Computed values

When cubic TbHg (100)/cubic Cu3TaSe4 (100) is calculated with r²SCAN+rVV10 (remark: this method failed a lab check: work of separation), the interfacial work of separation is 1.91 J/m².

We ran HSE06 + SOC on the Zn0.875Mg0.125O/Zn0.75Cd0.25O interface, (0001) orientation, at the in-plane lattice constant of In0.25Ga0.75N (remark: this method failed a lab check: barrier for holes) and found that its valence band discontinuity ΔEv (positive if higher in Zn0.875Mg0.125O) is -0.170 eV.